Li4CdGe2TeSe6 (space group Cc)
functional: r2SCAN+rVV10
net magnetic moment: 0.0 μB per atom